First-principles data

DFT-r2SCAN run on AsIn, Cl substitutional on As, net charge +2 e (remark: the host's gap nearly or wholly closes in this functional) finished: longitudinal force constant Φ_L(Cl–In) for the 4 In atoms nearest to Cl = -0.2 eV/Å²